Simulation summary

[PET-OMat-S+D3(BJ) (machine-learned potential)] HfZr3S3Se5 (space group Cm): E_form = -1.47 eV per atom
[HSE06] PbGeAs2 (space group I-42d): calculated E_gap = 0.22 eV
[PBEsol] Ba2SnTiO6 (space group Fm-3m), [110] axis strained uniaxially by -4.5%: strain energy = 24.31 meV atom⁻¹, uniaxial stress (+ tensile, − compressive) = -13.08 GPa
[rev-vdW-DF2] La2Sc2HfZrPt4 (space group C222): volume per atom = 22.8 Å³ per atom
[HSE06] Fe6In2SnPb3 (space group Imm2), at 9 GPa (remark: not the ground state): density of states within about 0.4 eV of the Fermi energy = 0.324 states/eV per atom, spin polarisation in the vicinity of the Fermi level = -6.23 %, maximum atom-resolved spin moment = 2.850 Bohr magnetons
[PBEsol] Ag2CrS2F (space group P-3m1), noncoplanar tetrahedral spin state: mean nearest-neighbour distance = 2.439 Å
[SevenNet-0 (machine-learned potential)] LuNbSe4 (space group C2/c): arithmetic mean of the Voigt and Reuss shear moduli = 14.74 GPa, aggregate Young's modulus Y (VRH) = 40.33 GPa, Hill-averaged Poisson ratio = 0.368, isotropic aggregate VP = 3.264 km/s, polycrystalline shear wave velocity = 1.493 km/s, Debye temperature from elastic wave velocities = 172.6 K
[r2SCAN] SrNiPdSn (space group P-6m2): calculated E_gap = 0.00 eV